DFT results

compound	space group	case	expt.	theory	remark	result
rock-salt BaSe	Fm-3m	at 1.5 GPa	BaSe (NaCl structure, Fm-3m) at ambient pressure: smallest direct gap 3.66 eV (2 K, at X)	HSE06@PBE	-	computed E_g^dir 2.851 eV
GeSc2Se2Te2	I-4m2	-	-	DFT-r2SCAN	-	m_e* 0.50 m_0
Ba2LaSbO6	R-3	-2% biaxial strain in the (0001) plane	-	DFT-r2SCAN	-	ΔE vs. the undeformed cell 8.236 meV per atom; half-trace of the in-plane stress tensor (compression negative) -3.989 GPa
Zn3Mg4O7	R-3m	(0001) in-plane biaxial strain of +1.2%	-	MACE-MPA-0 (machine-learned potential)	-	ΔE vs. the undeformed cell 2.998 meV per atom; half-trace of the in-plane stress tensor (compression negative) 3.977 GPa
PdSe2	Pa-3	starting from the Pbca phase	-	DFT (LDA)	-	electronic density of states near the Fermi level (within about 0.4 eV) 0.557 states/eV per atom
Au4NBr	I-4m2	-	-	DFT-r2SCAN	-	density ρ 12.76 g/cm^3; mean NN distance 2.222 Å; a 7.140 Å; c 4.502 Å; mean distance between the bromine site and the 4 closest atoms 2.814 Å
Bi2LaO4Cl	P4/mmm	[110], [001] shear strain component = +1.5%	-	DFT-PBEsol	without LO-TO splitting	ω_max(Γ) 506 1/cm
SnGe2S3	P3m1	-	-	DFT-r2SCAN	doubtful: it relaxed to a cell whose proportions differ from the given one's by over 8%	mean atomic volume 22.7 Å³/atom